First-principles data

According to optB88-vdW//r2SCAN+rVV10, the reaction MoH(C5H5)2* + H2 → MoH2(C5H5)* + CpH on a-TiO₂ (4.1 OH/nm²) bearing O-MoH(C₅H₅)₂* formed by O-H* + Cp2MoH2 → O-MoH(C₅H₅)₂* + H₂ (1.46 nm² supercell) (remark: not checked against measurements; one patch of a glass that a learned potential made; the reference surface relaxed to a lower form; the surface rearranged as it relaxed) has a ΔE_rxn (separated reactants → adsorbed products) of 0.27 eV, an E(separated products) − E(separated reactants) of 1.15 eV and a gaseous product desorption energy of 0.88 eV.